Computed values

Task: estimate the rev-vdW-DF2 result for the band of the O-H stretch of OH bonded to Hf and Si (one mode per cell) at the reacting site before the step O-H* + O-HfCl3* → (O)2HfCl2* + HCl (earlier: HfCl4 binds at O-H and loses Cl as HCl) on Si(100)-(2×1), with one OH and one H on each dimer, and every OH on the same side of the row (1.2 nm² cell) (remark: not checked against measurements).
Answer: infrared intensity per cell for polarization perpendicular to the surface 16 km/mol

Q: What does GGA-PBEsol give for the band of the bend of OH bonded to Ru and Si (mixed with the bend of OH bonded to Si; one mode per cell) at the reacting site before the step O-H* + O-Ru(EtCp)* → (O)2Ru* + EtCpH (earlier: Ru(EtCp)(dmpd) binds at O-H and loses dmpd as Hdmpd; dmpd = 2,4-dimethylpentadienyl) on a-SiO₂ with 4.1 surface OH sites per nm² (simulation cell of 1.5 nm²) (remark: not checked against measurements; one small patch, and a learned potential made the glass)?
A: The infrared intensity per cell for polarization perpendicular to the surface is 1.0 km/mol.

Task: estimate the rev-vdW-DF2 result for the band of the bend of CH bonded to two C and Ru (the 4th highest in wavenumber of 4 such; 5 modes per cell) at the reacting site after the step N-H* + RuCp2 → N-Ru(C5H5)* + CpH on (0001)-oriented β-Si₃N₄ with 6.0 NH₂ and 6.0 NH surface species per nm² (simulation cell of 1.5 nm²) (remark: not checked against measurements; the product may have lower forms).
Answer: infrared intensity per cell for polarization perpendicular to the surface 32 km/mol